Calculated properties

| Formula | System | Theory | Remark | Result |
|---|---|---|---|---|
| fifth transition state in the aqueous cleavage of the Si-O bond of SiF3-OZr(OH)3 (a cluster model of a silicate of Zr) by HF | 3 further explicit waters, etchant at 1 mol/L, associative path; at this point: Si-O breaks | ωB97M-V/SMD//B3LYP-D4 | - | Si–O(leaving group) Wiberg bond index 0.09; IAO charge on the central Si atom 2.03 e; IAO charge q(O) of the leaving atom -0.83 e |
| SiO2 on (111) silicon (model 2) | O atom (bonded to 2 Si at 1.60 to 1.61 Å with an angle of 162°; 4.4 Å from the defect's centre; 1.8 Å into the amorphous SiO2 from the interface) at a Si dangling bond (backed by three Si, a centre of the Pb family) (charge +1; 1.5 Å into the Si from the interface) in a stack | r2SCAN ΔSCF on HSE06 geometries | atoms' shifts narrowly missed their lab check; one small model of the interface | XPS binding-energy shift of O 1s from the same atom's defect-free value 0.33 eV |
| hexagonal BN | B-Mg pair (B_N–Mg_B), at the measured lattice, charge +2, spin 1/2, about Cs symmetry, nucleus: B with 2 N at 1.42 to 1.48 Å, 2.9 Å from the atom with the most spin, mean of 2 alike | HSE06 | - | e²qQ/h for ¹¹B 3.06 MHz; η 0.79; local spin population from Voronoi analysis 0.077 electrons; PAW-sphere s spin population of the atom 0.001 electrons; local p-channel spin population (PAW-sphere projection) 0.017 electrons |
| reaction Ru(CO)2* → Ru(CO)* + CO* on Ru/Si-terminated CsCl-type RuSi(110) precovered with 8.2 SiCl per nm² | lateral cell area: 0.97 nm² | optB88-vdW//rev-vdW-DF2 | this method puts whole depositions too far uphill; the surface itself rearranges; the layer rearranges into a higher form than its reference, and a lower one may exist; the layer rearranges into a lower form than its reference; the layer has a lower arrangement that the search missed; the search may have missed a lower arrangement of the layer; the layer is metastable | energy of reaction with all species adsorbed separately -2.11 eV |